Simulation summary

| crystal | space group | theory | remark | energy of mixing from MgSe and CaSe in the F-43m structure [meV/atom] |
|---|---|---|---|---|
| MgCa2Se3 | Cc | rMS-RPBEl | doubtful: it includes the strain energy of another functional's geometry | 17.15 |